Simulation summary

At the hybrid DFT (HSE06) level, BiSbTe3 [#160] shows a calculated direct band gap of 0.325 eV.